- reaction Ni(CH2CHCH2)(Cp)* → Ni(CH2CCH2)(Cp)* + H* on Si-terminated NiSi2(111) precovered with 5.2 CH3 per nm², 1.15 nm² surface supercell: harmonic transition-state theory on optB88-vdW//rev-vdW-DF2 (remark: the same calculation in rev-vdW-DF2 missed its lab check on clean surfaces' barriers; DFT didn't follow the whole path; may be too fast, as any rise to the separated fragments isn't counted) log10 kf(200 °C) in s⁻¹ -4.5, log10 kf(300 °C) in s⁻¹ -1.3, log10 kf(400 °C) in s⁻¹ 1.0, log10 γ (reaction probability per gas-phase collision with the surface, no blocking by the layer, 300 °C) -13.1
- hydroxylated β-Ga2O3(010) surface with 5.8 terminal and 5.8 bridging OH groups per nm², Hf atom (in C8H26HfN4; bonded to 4 N, and to 2 O of the surface) of reacted Hf(NMe2)4 (turned into C8H26HfN4 (with H2 from the slab, on O)), adsorbed at a surface density of 0.73 × 10¹⁴ per cm²: PBEsol ΔSCF on r2SCAN+rVV10 geometries (remark: its lab check passed, but had no case like this; its calibration, in a metal, may not carry over; other products may be lower; less sure for a transition metal in a compound) Hf 4f7/2 core-level binding energy (CLBE, from the surface's pre-adsorption vacuum level, aligned to one measured peak) 21.01 eV